Calculated properties

At the CCSD(T)//ωB97X-D3(BJ) level, the gas-phase ion-pair formation e⁻ + Ge(iPr)Cl3 → Ge(iPr)Cl2⁺ + Cl⁻ + e⁻ (remark: not checked against measurements) shows a thermochemical threshold energy at 0 K of 7.98 eV.
At the CCSD(T)//ωB97X-D3(BJ) level, the gas-phase ion-pair formation e⁻ + SiMe3(OiPr) → SiMe3⁺ + OiPr⁻ + e⁻ (remark: not checked against measurements) shows a thermochemical threshold energy at 0 K of 9.63 eV.